Simulation summary

bare InP (110) substrate, surface P atom (bonded to In, and to F and Cl of the adsorbate; 1.8 Å above the adsorbate-free surface's top heavy atom) beside reacted ClF3 (split into Cl (on In and P), 2 × F (on In) and F (on P)), adsorbed at an areal density of 0.68/nm² by r2SCAN+rVV10 (remark: other products may be lower) -> bond length d(P-In) 2.63 Å, surface–adsorbate P–F bond length 1.61 Å, surface–adsorbate P–Cl bond length 2.16 Å